Calculated properties

The (110) face of BeGa2GeAs4 in I-42m was studied in r²SCAN, where its surface energy equals 0.8 J/m2. The (012) face of SrZnO2 in Pnma was studied in r²SCAN, where its surface energy equals 1.1 J/m2. The (310) face of Ni2B in Cmce (spin polarization neglected) was studied in r²SCAN, where its surface energy equals 2.4 J/m2. The (0001) face of Cs3BC7 in R-3m was studied in r²SCAN+rVV10, where its surface energy equals 0.1 J/m2. The (3-1-21) face of Zr6SiBr12 in R-3 was studied in r²SCAN+rVV10, where its surface energy equals 0.3 J/m2. Within r²SCAN, the (001) face of Mg14Cd6Zn14TeSe35 in Cm is found to have a surface energy of 0.6 J/m2. The (001) face of Sn12Ta5Se22 in P1 was studied in r²SCAN+rVV10, where its surface energy equals 0.2 J/m2. Within r²SCAN, the (101) surface of CuCdBeGaTe4 in I-4 is found to have a surface energy of 0.4 J/m2.